Relaxed structures from a DFT study of the gas-phase protolysis HfH2Cl2 + H2 → HfH3Cl + HCl

They can include metastable forms and fragments. Learned potentials proposed many of the starting structures.

The products' complex (2 Cl, 4 H and 1 Hf atoms, singlet), relaxed in ωB97X-D3(BJ):
7
pbc="F F F"
Hf 0.654 -0.005 0.288
Cl -1.525 -0.106 -1.435
Cl 2.607 0.038 1.552
H 1.25 -0.306 -1.443
H -0.137 1.642 0.599
H -0.358 -1.358 1.048
H -2.491 0.095 -0.609
